Simulation summary

When CH$_3$O on the (100) surface of iridium is calculated with RPBE//rev-vdW-DF2 (remark: the same calculation in rev-vdW-DF2 missed its lab check), the formation energy w.r.t. CH$_4$(g) + H$_2$O(g) + H$_2$(g) is 1.40 eV.